First-principles data

At the DD-r2SCAN level, a complex of an interstitial hydrogen atom and an oxygen self-interstitial in α-quartz SiO2 (μ_tot(q = +1) = 0 μB, μ_tot(q = 0) = 1 μB, q = 0 in a metastable atomic configuration) (remark: a lower electronic state was found; one vibration describes it poorly; such values missed their lab check) shows a dimensionless Huang–Rhys coupling constant S for the defect relaxing in charge state +1 from its charge 0 geometry of 48, an effective vibrational energy ħΩ of the charge +1 state along the +1/0 configuration coordinate of 80 meV, a dimensionless Huang–Rhys coupling constant S for the defect relaxing in charge state 0 from its charge +1 geometry of 120 and an effective vibrational energy ħΩ of the charge 0 state along the +1/0 configuration coordinate of 49 meV.

According to HISS, chromium replacing hafnium in baddeleyite-type HfO2 (M_tot = 3 μ_B at q = -1, M_tot = 4 μ_B at q = -2) (remark: one vibration describes it poorly; such values missed their lab check) has a dimensionless Huang–Rhys coupling constant S for the defect relaxing in charge state -1 from its charge -2 geometry of 58, an effective vibrational energy ħΩ of the charge -1 state along the -1/-2 configuration coordinate of 35 meV, a dimensionless Huang–Rhys coupling constant S for the defect relaxing in charge state -2 from its charge -1 geometry of 61 and an effective vibrational energy ħΩ of the charge -2 state along the -1/-2 configuration coordinate of 22 meV.

At the HSE06 level, Se on O's site in alpha-Al2O3 in R-3c (net spin 0 μB at charge +2 and 1 μB at charge +1) (remark: one charge is never the lowest (negative U); a lower electronic state was found; one vibration describes it poorly; such values missed their lab check) shows a dimensionless Huang–Rhys coupling constant S for the defect relaxing in charge state +2 from its charge +1 geometry of 53, an effective vibrational energy ħΩ of the charge +2 state along the +2/+1 configuration coordinate of 37 meV, a dimensionless Huang–Rhys coupling constant S for the defect relaxing in charge state +1 from its charge +2 geometry of 91, an effective vibrational energy ħΩ of the charge +1 state along the +2/+1 configuration coordinate of 26 meV and a FWHM at 0 K of the luminescence from electron capture by a centre of charge +2 of 0.68 eV.

According to r2SCAN, oxygen replacing nitrogen in beta-Si3N4 (N site with Si coordination number 3 and average bond distance 1.73 Å, supercell moment 0 μB for charge +1, 1 μB for charge 0) (remark: one charge is never the lowest (negative U); one vibration describes it poorly; from an extrapolated curve; such values missed their lab check) has a dimensionless Huang–Rhys coupling constant S for the defect relaxing in charge state 0 from its charge +1 geometry of 71.